DFT results

When tetragonal Sr6Cu3N5 (space group P4_2mc) is calculated with r²SCAN, the density ρ is 4.79 g/cm3, the energy relative to competing phases is -14 meV/atom and the atomisation energy per atom is 3.93 eV atom⁻¹. When trigonal LaF3 (space group P-3c1) is calculated with r²SCAN, the density ρ is 5.94 g/cm3 and the atomisation energy per atom is 6.15 eV atom⁻¹. Measurements on it find a density of 5.936 g/cm³ and a cohesive energy of 6.13 eV per atom (heats of formation).